thermal ALD of CuAl on Al/Cu-terminated η2-CuAl(001) (axes b < c < a) from Cu(P(CH3)3)(acac), then AlCl3, then H2 (doses: 10 Pa for 2 s then 100 Pa for 10 s then 100 Pa for 10 s, with 5 s purges, acac: acetylacetonate) was studied in a mean-field microkinetic model on rev-vdW-DF2 (worse than guessing on published processes) (remark: this model missed its lab check; growth from the precursor alone may be false; the model has no sink for the precursor's carbon, so any that stays limits growth; saturation is unsure, as dense layers rebuild the surface; no growth of CuAl, with solid Al2O3 favoured; that may be false, as this functional puts deposition too far uphill), where its net Al GPC at 100 °C equals 0.00 atoms/nm², its net Cu GPC at 100 °C equals 0.00 atoms/nm², its net Al GPC at 200 °C equals 0.00 atoms/nm², its net Cu GPC at 200 °C equals 0.00 atoms/nm², its net Al GPC at 300 °C equals -0.011 atoms/nm² and its net Cu GPC at 300 °C equals -0.0096 atoms/nm².